DFT results

Within HSE06, a vacancy of Ti in anatase TiO2 [I41/amd] (charge -1, spin 1/2, about Cs symmetry, nucleus: Ti with 6 O at 1.80 to 2.23 Å, 3.18 Å from the atom with the most spin) (remark: this charge is never the stable one; the state is in doubt) is found to have a d contribution to the site's PAW-sphere spin magnetisation of -0.004 electrons.